H₂O* → OH* + H* on Ru(0001) at a DMPD precoverage of 1.3 nm⁻², 1.59 nm² cell, dmpd: 2,4-dimethylpentadienyl; r2SCAN+rVV10//rev-vdW-DF2 (remark: the same calculation in rev-vdW-DF2 missed its lab check on clean surfaces' barriers; any barrier to entering the layer is left out); transition-state energy referenced to the vapour-phase reactant 0.02 eV